| Formula | Symmetry | Functional | Result |
|---|---|---|---|
| ScRhGa2 | Cmcm | DFT (r2SCAN) | elastic constant C11 206 GPa; elastic constant C12 91.1 GPa; elastic constant C13 113 GPa; elastic constant C22 188 GPa; elastic constant C23 97.3 GPa; elastic constant C33 141 GPa |
| LaIr2Si | Cmcm | DFT (r2SCAN) | elastic constant C44 64.4 GPa; elastic constant C55 92.4 GPa; elastic constant C66 54.0 GPa |
| C8H13NO6 | P21 | r2SCAN+rVV10 | elastic constant C46 0.5 GPa |
| SnOF2 | P21 | DFT (r2SCAN) | elastic constant C44 39.4 GPa; elastic constant C55 38.3 GPa; elastic constant C66 71.5 GPa; elastic constant C15 15.6 GPa; elastic constant C25 18.5 GPa; elastic constant C35 24.7 GPa |
| V6WRu5 | Cmmm | DFT (r2SCAN) | elastic constant C11 405 GPa; elastic constant C12 192 GPa; elastic constant C13 172 GPa; elastic constant C22 411 GPa; elastic constant C23 168 GPa; elastic constant C33 423 GPa |
| C14H14N12O6Zn | P-1 | r2SCAN+rVV10 | elastic constant C11 28.3 GPa; elastic constant C12 10.4 GPa; elastic constant C13 19.8 GPa; elastic constant C22 35.1 GPa; elastic constant C23 21.5 GPa; elastic constant C33 40.2 GPa |
| SrVN2 | P21/c | DFT (r2SCAN) | elastic constant C46 -1.4 GPa |
| AlTaO4 | P21/c | DFT (r2SCAN) | elastic constant C46 -34.5 GPa |